Formula, Symmetry, Case, Theory, Remark, Result
MgBePb2P2As2, P1, -, PBEsol, -, bulk modulus 56 GPa
Zr2AgSi, "P4/mmm, tetragonal", -, HSE06, -, calculated band gap 0.00 eV
Sn2Ge3Se6, "C2, monoclinic", -, GAM, -, energy of formation -0.18 eV per atom
Cu3SbSe4, "P-43m, cubic", -, r2SCAN+D4, -, density of states within about 0.2 eV of the Fermi level 0.306 states/eV per atom
TiMo2Al9, "Fmmm, orthorhombic", -, vdW-DF2, -, volume 15.8 Å³ per atom
Sc3GeO, Pm-3m, on the lattice of Sc3SnO, WC, -, density of states within about 0.2 eV of the Fermi level 1.030 states/eV per atom
Sn3GeSi6, "R3m, rhombohedral", -, GFN1-xTB (tight binding), -, lowest optical phonon at the zone centre (negative if imaginary) 30.24 cm⁻¹
GeSb2S4, "R-3m, rhombohedral", (0001) plane strained biaxially by -1%, HSE06, -, calculated band gap 0.77 eV
L12 ScIr3, Pm-3m, -, PBEsol, -, volume 14.8 Å³ per atom
InGaSe2I2, Cm, -0.75% biaxial strain in the (010) plane, HISS, -, calculated band gap 2.40 eV
Cu3S2Se, "R3m, rhombohedral", -, SevenNet-0 (machine-learned potential), -, elastic constant C44 13.64 GPa; Poisson's ratio (Hill average) 0.418; longitudinal speed of sound in a polycrystal 4.487 km/s; transverse speed of sound in a polycrystal 1.684 km/s; elastic Debye temperature 214.4 K
TiV2Ru, Immm, -, optB88-vdW, -, volume 14.0 Å³ per atom
Fe2CoGe, P4/mmm, "+1% biaxial strain in the (100) plane, other dimensions held", BEEF-vdW, -, "density of states within about 0.2 eV of the Fermi level 0.910 states/eV per atom; mean Fermi velocity 2.091 10⁵ m/s; spin polarisation near the Fermi level -60.82 %; largest spin moment on one atom 2.407 μB; energy relative to the unstrained cell 2.606 meV/atom; mean in-plane stress, positive in tension 3.443 GPa"
Ba2CuAgCd2S5, "Cm, monoclinic", -, PET-OMAD-S+D3(BJ) (machine-learned potential), -, energy of formation -1.14 eV per atom
CrSbF6, "R-3, rhombohedral", -, PBEsol, doubtful, hole mass (harmonic mean over directions) 4.102 m_e
Cd3HgSe3Te, "P3m1, trigonal", -, r2SCAN, -, lowest optical phonon at the zone centre (negative if imaginary) 19.59 cm⁻¹; mean lattice thermal conductivity at 300 K 1.346 W/(m K); lattice thermal conductivity across the c axis at 300 K 1.509 W/(m K); mean lattice thermal conductivity at 300 K with a single isotope of each element 1.356 W/(m K)
FeGaSi, "F-43m, cubic", cell parameters taken from FeGaGe, PBEsol, without LO-TO splitting, top optical phonon 252 cm⁻¹
Ta3Cr, "P4/mmm, tetragonal", "+2% equibiaxial strain in (100), other strain components zero", HSE06, -, lowest optical phonon at the zone centre (negative if imaginary) 68.81 cm⁻¹
H4SnP2F2, "C2/m, monoclinic", (001) plane strained biaxially by -1%, DD-PBE0, -, calculated band gap 2.89 eV
Zr3ZnN, "Pm-3m, cubic", -, r2SCAN, -, "density of states within about 0.2 eV of the Fermi level 0.468 states/eV per atom; Drude plasma energy (mean over directions) 3.564 eV; resistivity times mean free path, ρλ (mean over directions) 17.34 10⁻¹⁶ Ω m²"
Pb3SnSe3Te, R3m, -1% biaxial strain in the (0001) plane, GFN1-xTB (tight binding), -, "energy relative to the unstrained cell 1.355 meV/atom; mean in-plane stress, positive in tension -0.824 GPa"
TiCoSi, "P4/nmm, tetragonal", -, LDA, without LO-TO splitting, top optical phonon 437 cm⁻¹
dolomite-type BaB2SnO6, -, (0001) plane strained biaxially by -1%, r2SCAN, -, "energy relative to the unstrained cell 1.550 meV/atom; mean in-plane stress, positive in tension -1.895 GPa"
Ga2AlB3N2Sb4, "Cm, monoclinic", cell parameters taken from Ga2AlB3N2As4, PBEsol+D3(BJ), -, calculated band gap 0.00 eV